DFT results

- Al3O3N with an amorphous structure, one H2 molecule: r2SCAN+rVV10 (remark: not checked against measurements; a learned potential made the glass; for the intact gas, which may also react with the glass) solution energy E_sol at the lowest-energy site (gas-phase reference, negative = bound, median over 5 simulation cells) 0.35 eV, incorporation energy with zero-point correction at the most stable site (from the free gas, negative if exothermic, median over 5 cells) 0.51 eV